First-principles data

Q: What does HISS give for an O vacancy near the interface of HfO2 on GaAs(110) (4.2 Å into the amorphous HfO2 from interface 1, the upper (110) face of GaAs against HfO2, at a site bonded to 4 Hf) (remark: one site in one model; a metastable level in HSE06; includes a wider rearrangement of the stack; not converged with the cell's size; the same calculation in HSE06 missed its lab check)?
A: The +1/0 trap level above the GaAs valence band edge is 0.25 eV.